ScGaO3 (R3c, no. 161)
functional: MACE-MPA-0 (machine-learned potential)
enthalpy of mixing ΔH_mix from the R-3c end members Sc2O3 and Ga2O3: 24.39 meV atom⁻¹